First-principles data

sapphire (Al$_{2}$O$_{3}$), Co$_{i}$ center, q = +1, 2 unpaired spins; r2SCAN; Co–O distance to the 6 nearest O neighbors 2.05 Å; Co–O bond-stretching force constant (6 nearest O neighbours) 7.4 eV/Å²; Co–Al distance to the 2 nearest Al neighbors 2.18 Å; Co–Al bond-stretching force constant (2 nearest Al neighbours) 9.9 eV/Å²